First-principles data

Task: estimate the optB88-vdW on rev-vdW-DF2 geometries result for an ordered monolayer of the phosphonic acid C4H11O3P (R-PO(OH)2 → RPO3* + H2, R = butyl) on bare Cu(111) (remark: this kind of calculation missed its lab check; at one density or more, includes a rearrangement of the surface; at one density or more, without spin, though the layer may be magnetic).
Answer: packing density with the lowest energy per molecule (out of 3.64, 4.55 and 5.21) 4.55 molecules/nm²

Q: What does optB88-vdW//rev-vdW-DF2 give for the reaction CH4* → CH3* + H* on Mo(111) (remark: the same calculation in rev-vdW-DF2 missed its lab check)?
A: The activation barrier from the adsorbed reactant is 0.70 eV and the energy of the transition state relative to the gas-phase reactant is 0.50 eV.

Task: estimate the CCSD(T)//PBE0-D3(BJ) result for the gas-phase reaction GaH2(OSiMe3) → GaH + SiMe3(OH) (remark: not checked against measurements).
Answer: reaction enthalpy at 298 K 138.4 kJ/mol

Q: What does HSE06 ΔSCF on r2SCAN geometries give for a Zn atom (neighbours O at 1.90, 2.02, 2.07 and 2.11 Å; nearest metal In at 3.07 Å; 3.83 Å from the defect) at interstitial H (charge +1; as a hydroxyl; nearest metals Ga at 2.2 Å, Ga at 2.5 Å, Ga at 2.7 Å, In at 2.8 Å and Ga at 3.3 Å) in amorphous In-Ga-Zn oxide (In:Ga:Zn = 2:2:1) (remark: not checked against measurements; a learned potential made the glass; without the cell's charged background, about 0.2 eV higher per unit of positive charge)?
A: The core-level Zn 2p binding-energy shift (relative to its element's mean in the defect-free film) is 0.14 eV.

Task: estimate the DFT (r2SCAN) result for Al substituting for Co at the Σ9 (221)[1-10] symmetric tilt grain boundary in fluorite CoSi2 (most stable site, one solute atom per 1.27 nm²).
Answer: shortest Al-Si distance from the solute 2.42 Å, shortest Al-Co distance from the solute 2.42 Å, Bader charge of the Al solute 1.99 e and Voronoi volume of the Al solute 14.2 Å³

Q: What does ωB97M-V//ωB97X-D3(BJ) give for the gas-phase dissociation Sn(allyl)⁺ → Sn + allyl⁺ (remark: not checked against measurements; an atom's spin-orbit lowering may be too small)?
A: The dissociation energy at 0 K is 3.67 eV.

Q: What does transition-state theory on r2SCAN+rVV10 give for the reaction Si-C + HF → Si-F + H-C of one molecule with one Si-C bond in non-crystalline SiCN hydrogenated to 39 at.% H (cell formula Si₃₆N₂₂C₂₈H₅₄) (at one 1.89 Å bond picked for a low product, with the attacked Si bonded to 1 H, 1 N and 2 C, and the leaving C to 1 H and 3 Si at angles of 90°, 110° and 146° to the bond) (remark: not checked against measurements; the glass is a bond-switching model; no tunnelling or back reaction)?
A: The log10 of the prefactor in s⁻¹ (including the zero-point term, 900 °C) is 12.2.

Q: What does HSE06 ΔSCF on r2SCAN+rVV10 geometries give for a surface O atom (bonded to 2 Si, and to Hf of the adsorbate; 1.0 Å below the adsorbate-free surface's top heavy atom; one of 2 alike) beside intact adsorbed HfF4 on dried a-SiO₂ with strained, exposed Si atoms and 1.4 free OH groups per nm² (coverage 0.69 per nm²) (remark: its lab check passed, but had no case like this; one small patch, and a learned potential made the glass; the surface is metastable, as it has a lower form; partly dissociated, with a bond stretched by over 18%; at best metastable, as a reacted form is lower)?
A: The core-level O 1s binding energy (from the vacuum level of the adsorbate-free surface, calibrated to one measured line) is 537.89 eV and the core-level O 1s binding-energy shift (relative to the substrate's own line) is -0.27 eV.

Q: What does B2GP-PLYP-D3(BJ)//ωB97X-D3(BJ) give for the gas-phase dissociative electron attachment e⁻ + PH2(NHMe) → PH2 + NHMe⁻ (remark: not checked against measurements)?
A: The thermochemical threshold energy at 0 K is 2.63 eV.

Q: What does PBEsol ΔSCF on r2SCAN+rVV10 geometries give for a Si atom (in C3H9Si; bonded to 3 C, and to O of the surface) of the adsorbed product of the step SiMe3(NMe2) → SiMe3* + NMe2* on bare, unpassivated (0001) surface of the α polymorph of Al₂O₃ (coverage 0.73 per nm²) (remark: not checked against measurements; the product may have lower forms)?
A: The core-level Si 2p3/2 binding-energy shift (relative to Si bonded to N and 3 C in gaseous SiMe3(NMe2)) is -0.49 eV.

Task: estimate the HSE06 on r2SCAN+rVV10 geometries result for a free-standing (010) film of 6 cation layers cut from polar orthorhombic (Pca21) ZrO2 (polar axis c, with 1 H2O taken up on each face per 27 Å² cell) (remark: not checked against measurements; sensitive to the arrangement of H; the k-mesh can miss a band edge).
Answer: electron affinity (from the bulk band edge, mean of both faces) 2.21 eV

Q: What does r2SCAN+rVV10 give for a fully strained (unrelaxed in-plane) epitaxial Ru layer on Nb(110)?
A: The lower principal misfit strain (positive if stretched) (against its own hcp (0001)) is -0.3 %, the higher principal misfit strain (positive if stretched) (against its own hcp (0001)) is 22.1 % and the biaxial misfit strain (positive if stretched) (against bcc (110) at the same volume per atom) is 10.1 %.

Task: estimate the PBEsol on HSE06 geometries result for a nearest-neighbor Zn_Ga–Zn_Ga pair in IGZO (#10) (Ga and Zn ordered in rows, charge +1, spin 3/2, about Cs symmetry, nucleus: In with 6 O at 2.15 to 2.23 Å, 6.59 Å from the atom with the most spin) (remark: a mean over unlike nuclei or directions; the isotropic part lacks core polarization).
Answer: isotropic ¹¹⁵In hyperfine coupling a -18.1 MHz and axial ¹¹⁵In hyperfine coupling b (A∥ = a + 2b) 0.28 MHz

Q: What does r2SCAN on HSE06 geometries give for N on O's site in rutile SnO2 (P42/mnm) (charge +1, spin 1, about Cs symmetry, nucleus: Sn with 6 O at 2.05 to 2.11 Å, 4.96 Å from the atom with the most spin, mean of 2 alike) (remark: this charge is never the stable one)?
A: The net spin on the atom (in its Voronoi cell) is 0.000 electrons.

Q: What does rev-vdW-DF2 give for the reaction CCO* → C2* + O* on Ru(10-15) (remark: this method missed its lab check)?
A: The activation barrier from the adsorbed reactant is 1.14 eV.

Q: What does LC-ωPBE-D3(BJ)/SMD//B3LYP-D4 give for the aqueous cleavage of the Si-N bond of Si(NH2)3-NHSiH3 (a cluster model of silicon nitride) by HF (3 further explicit waters, etchant at 1 mol/L, associative path) (remark: this method missed its lab check; probably overstates the barrier, as another protonated group would leave first; ωB97M-V's Si-N barriers are far below those from measured etch rates)?
A: The Gibbs energy barrier at 25 °C (largest rise from the reactants or any minimum reached first) is 57.9 kJ/mol and the log10 of the Eyring rate per bond in s⁻¹ (25 °C, 1 mol/L of etchant) is 2.6.

Task: estimate the transition-state theory on rev-vdW-DF2//r2SCAN+rVV10 result for dimethylbis(methylcyclopentadienyl)hafnium adsorbed on non-crystalline HfO₂ with 6.7 surface OH groups per square nanometer (1.19 nm² cell, gas at 10 Pa) (remark: not checked against measurements; crowded by its periodic images; one patch of a glass that a learned potential made).
Answer: log10 of the equilibrium fractional coverage by the intact molecule, ignoring reactions (250 °C) -3.9

Q: What does scalar-relativistic MP2 give for a single gas-phase pair of neutral Ru and In atoms (lowest electronic state found, relative to the separate atoms) (remark: not checked against measurements; less sure, as one determinant describes the pair poorly)?
A: The interaction energy (1.4 Å apart) is 41.73 eV, the interaction energy (1.5 Å apart) is 26.66 eV and the interaction energy (1.6 Å apart) is 16.91 eV.

Task: estimate the HSE06-D3(BJ)//r2SCAN+rVV10 result for the ligand transfer F* + Si(CH3)4 → CH3* + SiF(CH3)3, which hands CH3 to a top Ga atom (originally bonded to 3 F and 2 O) on fluorinated (010)-oriented beta-phase Ga₂O₃, fluorine areal density 11.6×10¹⁴ cm⁻² (1.37 nm² cell) (remark: r2SCAN+rVV10 missed its lab check on barriers; a lower path may exist; the surface is metastable, as it has a lower form).
Answer: activation barrier (from the adsorbed state) 0.68 eV, transition-state energy (relative to the separated reactants) -0.16 eV and reverse barrier (from the adsorbed products) 1.39 eV

Task: estimate the rev-vdW-DF2//r2SCAN+rVV10 result for the reaction EtOH → C2H5O* + H* (by C-H scission; EtOH = ethanol) on clean (110) surface of tungsten (1.13 nm² cell) (remark: r2SCAN+rVV10 missed its lab check on barriers).
Answer: activation barrier (from the adsorbed state) 0.68 eV and transition-state energy (relative to the separated reactants) -0.28 eV

Task: estimate the DFT (r2SCAN) result for a freestanding 0.57 nm thick membrane with (110) surface orientation, made of copper dialuminide (#140) (5 atomic layers, both faces Al-terminated and cut 1.35 Å above the next Al layer, with 4.9 F atoms/nm² adsorbed in an ordered layer on the top face, 300 K, current along [1-1-1]) (remark: not checked against measurements).
Answer: ballistic conductance per width (Fermi level shifted by -0.2 eV) 4.02 G₀/nm, ballistic conductance per width (Fermi level shifted by -0.1 eV) 4.43 G₀/nm, ballistic conductance per width (Fermi level shifted by +0.1 eV) 4.82 G₀/nm and ballistic conductance per width (Fermi level shifted by +0.2 eV) 4.01 G₀/nm

Q: What does r2SCAN+rVV10 on rescaled rev-vdW-DF2 geometries give for Si migration toward the interior of NiAl at its Al/Ni-terminated (110) facet (1.4 Si atoms/nm², from its most stable site on the surface to that 2.15 to 4.3 Å deep) (remark: not checked against measurements)?
A: The overall barrier (without zero-point energy) is 4.44 eV.

Q: What does binary-encounter-Bethe (BEB) theory on Hartree-Fock orbitals with an ωB97M-V threshold give for gaseous BCl2(Me-amd) (name: dichloro(N,N'-dimethylacetamidinato)borane) (remark: not checked against measurements)?
A: The total electron-impact ionization cross section at 10 eV is 0.192 Å², the total electron-impact ionization cross section at 12 eV is 0.766 Å², the total electron-impact ionization cross section at 15 eV is 2.77 Å², the total electron-impact ionization cross section at 20 eV is 7.12 Å², the total electron-impact ionization cross section at 30 eV is 14.0 Å² and the total electron-impact ionization cross section at 50 eV is 19.9 Å².

Task: estimate the DFT (r2SCAN) result for an O atom (bonded to 1 In and 2 Ga; to 2 In and 2 Ga without the defect; 1.86 Å from the defect) at interstitial H (charge +1; as a hydroxyl; nearest metals Zn at 2.4 Å, Ga at 2.5 Å, In at 2.6 Å, In at 2.9 Å and Ga at 3.0 Å) in amorphous phase of In-Ga-Zn-O with 3:2:1 cation stoichiometry (remark: not checked against measurements; a learned potential made the glass; without the cell's charged background, about 0.2 eV higher per unit of positive charge; with the core hole its sign may differ).
Answer: initial-state O 1s binding-energy shift (relative to its element's mean in the defect-free film) 0.67 eV and initial-state O 1s binding-energy shift (relative to the same atom without the defect) 0.24 eV